## bare Ru(10-10) slab, inhibitor layer of (dimethylamino)trimethylsilane (bound by SiMe3(NMe2) → SiC5H14N* + ½ H2), 1.1 molecules per nm² in a 0.92 nm² surface cell
r2SCAN+rVV10 results
mean length of the C-Ru bonds to the surface: 2.29 Å
mean length of the N-Ru bonds to the surface: 2.20 Å
mean Bader charge of a molecule's largest adsorbed fragment: -0.33 e
change in the cell's dipole moment from the uninhibited surface (positive if its positive end points outward): 0.77 e Å